Ag7Pd5(100) surface in C2/m, 19.3 Å slab by r2SCAN => ⟨d_NN⟩ 2.799 Å, extent of the slab's atomic coordinates along the surface normal 17.85 Å, min. internuclear distance 2.748 Å
BCr2Pt6(111) surface in Fm-3m, 13.8 Å slab by PBEsol => ⟨d_NN⟩ 2.224 Å, extent of the slab's atomic coordinates along the surface normal 11.58 Å, min. internuclear distance 2.050 Å